Simulation summary

According to DFT (PBEsol), a cluster of 3 Ag atoms on the clean Ta termination of θ-TaN(0001) (lowest-energy flat-lying configuration) has a min. d(Ag–Ag), intracluster of 2.92 Å, a d_min to surface Ta of 2.77 Å, an overall charge state of the cluster from Bader charge analysis of -1.09 e, a Hirshfeld-partitioned net spin moment on the supported cluster of 0.0 μB and a metal–support adhesion energy of the whole cluster, with the free cluster held in its adsorbed shape (positive if bound) of 7.68 eV.

According to r2SCAN+rVV10, CO2 adsorption on Ge(100)-2×1 with a single Cl on each atom of every dimer (undissociated, 0.78 molecules/nm²) has a shortest nonbonded O···Ge distance between adsorbate O and surface Ge of 3.10 Å and a largest C-O bond length change, adsorbed minus free molecule of 0.008 Å.